Computed values

orthorhombic MnO3Po (space group Pnma), transition: Néel
functional: HSE06 fit to orders
mean-field Néel temperature by the fit to orders in HSE06: 111 K
Curie-Weiss temperature by the fit to orders in HSE06: -125 K
magnon bandwidth by the fit to orders in HSE06: 12 meV
magnon speed by the fit to orders in HSE06: 4.4 km/s

triclinic Cu3PdSbSe5 (space group P-1)
functional: r²SCAN+rVV10
density: 6.47 g/cm³
energy above competing phases: 41 meV/atom
cohesive energy: 3.54 eV/atom
states at Fermi level: 0.33 per eV per atom

Cu2Ga5O2N (space group P2/m), no spin
functional: r²SCAN
volume: 14.2 Å³/atom

orthorhombic N6TaTi2V (space group Ibca), spin-restricted
functional: r²SCAN
formation energy: -1.24 eV/atom

monoclinic CoTe5Ti2 (space group P21/m)
functional: r²SCAN+rVV10
formation energy: -0.61 eV/atom

orthorhombic AlLiMo4O8 (space group Pmc21)
functional: r²SCAN+U
shear modulus: 64 GPa
Young's modulus: 170 GPa

orthorhombic AlBiNi2O6 (space group Imma)
functional: r²SCAN+U+rVV10
formation energy: -1.61 eV/atom

hexagonal C3N6Ti2 (space group P6322)
functional: r²SCAN
net magnetic moment: 0.18 μB/atom

orthorhombic GeTaW2 (space group Ama2)
functional: r²SCAN
density: 16.37 g/cm³
energy above competing phases: 142 meV/atom
cohesive energy: 6.97 eV/atom
states at Fermi level: 0.38 per eV per atom

monoclinic C2MnO6Sr (space group P21/c)
functional: r²SCAN+U
formation energy: -2.16 eV/atom

trigonal Ge2Li24Ni9O25 (space group P-31m)
functional: r²SCAN+U
formation energy: -1.76 eV/atom

monoclinic GaSi2 (space group C2/c)
functional: r²SCAN
formation energy: 0.04 eV/atom

trigonal Se4TeTi2V (space group P3)
functional: r²SCAN+rVV10
formation energy: -1.16 eV/atom

monoclinic Al3Be2CoO8 (space group P21/c), spin-restricted
functional: r²SCAN+U
bulk modulus: 241 GPa

(2-12)-oriented triclinic Nb2O9V4 surface (space group P1)
functional: r²SCAN
surface energy: 1.44 J/m2

Ni4Pd (space group I4/m), (101) surface
functional: r²SCAN+rVV10
surface energy: 2.66 J/m2

Ba2PdMoTe4 (space group P-1)
functional: r²SCAN
formation energy: -1.13 eV/atom

orthorhombic CoO5ScZr (space group Pbca)
functional: r²SCAN+U
volume: 10.6 Å³/atom

triclinic FNiSe5Si2 (space group P-1)
functional: r²SCAN+rVV10
remark: the magnetic order is undecided
net magnetic moment: 0.11 μB/atom

hexagonal BeRbSb (space group P63/mmc)
functional: r²SCAN
formation energy: -0.34 eV/atom

orthorhombic HfMoO5 (space group Pnma)
functional: HSE06+D3
calculated least direct gap: 4.07 eV
density: 4.50 g/cm³

Rb4Al4Si19 (space group R3c)
functional: an optimally tuned hybrid (PBE-based)
tuned share of exact exchange at short range: 15.6 %
spread of the Wannier function that it's tuned on: 2.59 Å²

triclinic LaN6NbTa2 (space group P-1)
functional: r²SCAN+rVV10
volume: 14.0 Å³/atom

tetragonal CrSe (space group I4/mmm)
functional: r²SCAN
density: 4.74 g/cm³
energy above competing phases: 173 meV/atom
cohesive energy: 3.55 eV/atom
observed: CrSe (hexagonal, P63/mmc): density 6.1 g/cm³ (298 K)